Calculations on tetragonal ordered RbNa0.5Li0.5Se [P-4m2] with PET-MAD-S 1.6 (machine-learned potential) (remark: without LO-TO splitting) yield a highest Γ-point phonon frequency of 281 cm⁻¹.

Calculations on tetragonal AgCd2InS4 [I-42m] ((001) in-plane biaxial strain of -3%) with HSE06 yield a calculated direct band gap of 1.777 eV, an energy difference ΔE with respect to the unstrained lattice of 7.301 meV/atom and a mean in-plane stress σ∥ (positive = tensile) of -1.579 GPa.